{"formula": "Ir-Pt compound IrPt", "case": "film with its surfaces parallel to the (010) planes, about 8 Å thick", "xc": "PBE", "work function [eV]": 5.5}
{"formula": "Pt-Pd-Mg compound PtPdMg2", "sg": "C2/m", "case": "(010) facet, 7.5 Å film", "xc": "PBE", "work function [eV]": 3.7}
{"formula": "Ni-Au-Sn compound Ni2AuSn", "sg": "Cmcm", "case": "(001) facet, 8.6 Å film", "xc": "vdW-DF-cx", "work function [eV]": 4.7}
{"formula": "B2 CoFe", "case": "(110) facet, 8.0 Å film", "xc": "PBE", "work function [eV]": 4.7}
{"formula": "4Hb-TaSe2", "sg": "P63/mmc", "case": "two-dimensional (2D) nanosheet, 2 layers", "xc": "PBE+D3(BJ)", "remark": "doubtful", "work function [eV]": 5.4}
{"formula": "Heusler LiPd2Ge", "sg": "Fm-3m", "case": "(110) facet, 4.2 Å film", "xc": "r2SCAN", "work function [eV]": 4.0}
{"formula": "alpha-Zr", "sg": "P63/mmc", "case": "(11-20) surface, 8.0 Å film", "xc": "r2SCAN+rVV10", "work function [eV]": 3.1, "experimental value": "Zr (P63/mmc): work function 4 eV"}
{"formula": "Mn-Co-Pb compound MnCoPb", "sg": "P63/mmc", "case": "(11-20) facet, 9.0 Å film", "xc": "PBE", "work function [eV]": 4.2}
{"formula": "FeSb", "sg": "P63/mmc", "case": "(10-10) surface, 3.4 Å film", "xc": "PBE", "work function [eV]": 4.4}
{"formula": "HfSnS2Se2", "sg": "P2/m", "case": "two-dimensional (2D) nanosheet, 2 layers", "xc": "rev-vdW-DF2", "work function [eV]": 6.3}
{"formula": "ordered YCI0.5Br0.5", "sg": "Cm", "case": "two-dimensional (2D) nanosheet, 2 layers", "xc": "PBE+D3(BJ)", "remark": "doubtful", "work function [eV]": 4.3}
{"formula": "RuGe", "sg": "Pm-3m", "case": "(110) surface, 17.0 Å film", "xc": "LDA", "work function [eV]": 5.1}
{"formula": "Ca2Pd2Ge (calcium palladium germanide)", "sg": "Fdd2", "case": "(100) facet, 4.9 Å film", "xc": "PBE", "work function [eV]": 3.4}
{"formula": "CoCuSi4 (cobalt copper silicide)", "sg": "R-3m", "case": "(11-20) facet, 5.8 Å film", "xc": "PBEsol", "work function [eV]": 5.0}
{"formula": "Nb-W compound Nb2W5", "sg": "C2/m", "case": "(001) facet, 15.7 Å film", "xc": "PBE", "work function [eV]": 3.3}
{"formula": "Sb4S3Te3", "case": "Bi substituting for Te (site 1 of 3) in a sheet, 1 in 6", "xc": "RPBE", "remark": "doubtful", "work function [eV]": 5.5}
{"formula": "Ta-Mo compound TaMo2", "sg": "Fmmm", "case": "(100) facet, 7.9 Å film", "xc": "r2SCAN+SOC", "work function [eV]": 3.9}
{"formula": "NiGe", "case": "(001) film, about 9 Å thick, with Al for the outermost Ge", "xc": "optB86b-vdW", "work function [eV]": 4.2}
{"formula": "Hf3Zr2N5", "sg": "Immm", "case": "(010) surface, 4.5 Å film", "xc": "PBEsol", "work function [eV]": 2.8}
{"formula": "NbAs2 (niobium arsenide)", "sg": "C2/m", "case": "(100) facet, 16.4 Å film", "xc": "PBE", "work function [eV]": 4.7}
{"formula": "V2N (vanadium nitride)", "sg": "I41/amd", "case": "(110) facet, 5.6 Å film", "xc": "PBE", "work function [eV]": 3.6}
{"formula": "InBi", "case": "(100) film, about 10 Å thick, with P for the outermost Bi", "xc": "PBE", "work function [eV]": 4.3}
{"formula": "ordered W0.5Mo0.5", "sg": "Pmm2", "case": "(010) facet, 11.1 Å film", "xc": "PBEsol", "work function [eV]": 4.7}
{"formula": "HfSnSe2Te2", "sg": "Pm", "case": "sheet, 1 layer", "xc": "LDA", "remark": "doubtful", "work function [eV]": 5.7}
{"formula": "Si5C3", "sg": "Cm", "case": "(010) surface, 4.8 Å film", "xc": "r2SCAN", "work function [eV]": 4.8}
{"formula": "CoAuSi4 (cobalt gold silicide)", "sg": "R-3m", "case": "(11-20) facet, 3.9 Å film", "xc": "LDA", "work function [eV]": 5.0}
{"formula": "Ta2NbGe6 (tantalum niobium germanide)", "sg": "C222", "case": "(001) facet, 20.4 Å film", "xc": "PBEsol", "work function [eV]": 4.5}
{"formula": "Hf2ZrCN2", "sg": "P-3m1", "case": "(10-10) surface, 11.3 Å film", "xc": "PBEsol", "work function [eV]": 3.4}
{"formula": "ordered WGe0.5Si1.5", "sg": "Amm2", "case": "(010) facet, 6.9 Å film", "xc": "PBE", "work function [eV]": 4.4}
{"formula": "WN (tungsten nitride)", "sg": "P63mc", "case": "(10-10) facet, 10.1 Å film", "xc": "optB86b-vdW", "work function [eV]": 5.1, "experimental value": "WN (phase not stated): work function 5 eV (capacitor top electrode material)"}
{"formula": "CrMoAs2I2", "case": "two-dimensional (2D) nanosheet", "xc": "revPBE", "remark": "doubtful: the cells may differ in a second way, such as a distortion that only some of them made, so their differences needn't come from the stated change", "work function [eV]": 4.1}
{"formula": "ZrTaIr2Si2 (zirconium tantalum iridium silicide)", "sg": "Pmn21", "case": "(100) facet, 5.8 Å film", "xc": "PBE", "work function [eV]": 4.5}